Calculated properties

- Mn1 Pt8 in I4/mmm: PBEsol electronic DOS in a window of about ±0.4 eV centered on the Fermi energy 1.158 states/eV per atom, DOS spin polarization near EF 23.68 %, maximum spin magnetic moment on a single atom 3.617 Bohr magnetons
- Ir1 O5 Sr1 Zn1 in C2/c, Cd-on-Zn substitution, substituted fraction x = 1/4: r²SCAN electronic DOS in a window of about ±0.4 eV centered on the Fermi energy 0.211 states/eV per atom, DOS spin polarization near EF 35.94 %, total magnetic moment per cell 11.89 Bohr magnetons, maximum spin magnetic moment on a single atom 1.268 Bohr magnetons